monoclinic HfO2, Mg(Hf)-W(Hf) complex
functional: r2SCAN
remark: the host may rearrange around Mg_Hf–W_Hf(+2)
ε(0/2+) − Ev: 0.05 eV